Formula, Symmetry, Theory, Remark, Result
MoWAl, Cmcm, r2SCAN+SOC, -, DOS near E_F (about ±0.2 eV) 0.513 states/eV per atom
CaZnO2, Pnma, LDA, doubtful: it includes the strain energy of another functional's geometry, ΔE_f -2.52 eV per atom